{"formula": "monoclinic Li2Rb3CsSb2", "sg": "Pm", "xc": "hybrid DFT (HSE06)", "remark": "doubtful: it includes the strain energy of another functional's geometry", "mixing energy relative to Cs2LiSb and Rb2LiSb in the Cmcm structure [meV atom⁻¹]": 2.666}